{"formula": "monoclinic Na2YBiSe4 (sodium yttrium bismuth selenide)", "sg": "P2/m", "xc": "HSE06", "formation energy per atom [eV per atom]": -1.36}
{"formula": "cubic CsRb2As (cesium rubidium arsenide)", "sg": "Fm-3m", "xc": "PET-OMAD-S (machine-learned potential)", "formation energy per atom [eV per atom]": -0.26}
{"formula": "cubic Ru-Al-Ga compound Ru4Al3Ga", "sg": "Im-3m", "xc": "r²SCAN", "formation energy per atom [eV per atom]": -0.63}
{"formula": "hexagonal Nb4VCN4", "sg": "P-6m2", "xc": "PET-OMat-S (machine-learned potential)", "formation energy per atom [eV per atom]": -0.95}
{"formula": "NbW3CN3", "sg": "P3m1", "xc": "PBEsol", "formation energy per atom [eV per atom]": -0.48}
{"formula": "rhombohedral In4AlP4Sb", "sg": "R3m", "xc": "LDA", "remark": "doubtful: it includes the strain energy of another functional's geometry", "formation energy per atom [eV per atom]": -0.19}
{"formula": "monoclinic Zn4AsPN6", "sg": "Cm", "xc": "r2SCAN+D4", "formation energy per atom [eV per atom]": -0.38}
{"formula": "tetragonal Ti3Ge (titanium germanide)", "sg": "I4/mmm", "xc": "WC", "formation energy per atom [eV per atom]": -0.43}